{"formula": "MgZrN₂", "case": "(001) thin film, film thickness ca. 11 Å, Miller–Bravais indices {11-20} in the underlying hexagonal lattice", "xc": "hybrid DFT (HSE06)", "calculated band-gap energy [eV]": 2.52}
{"formula": "Rb₂Bi₂O₅", "sg": "No. 1", "xc": "GW (G0W0 from r2SCAN)", "remark": "doubtful: the cells may differ in a second way, such as a distortion that only some of them made, so their differences needn't come from the stated change", "calculated band-gap energy [eV]": 3.73}